Simulation summary

Sb2Te3 (antimony telluride), recoiling Te atom, tetradymite structure, primary knock-on atom coordinated by 6 Sb, 140-atom simulation cell at 0 K with the r2SCAN+rVV10 lattice, recoil roughly parallel to one bond, toward the neighbour (about 3° off), 3° from the nearest bond direction, 132° from [0001], straight-line path passing 0.2 Å from the Sb atom 3.2 Å ahead, single 9.09 eV recoil event / r2SCAN molecular dynamics (remark: an atom ends near the limit at which its site counts as vacant) / number of vacant Sb sites left: 1 / number of vacant Te sites left: 0.00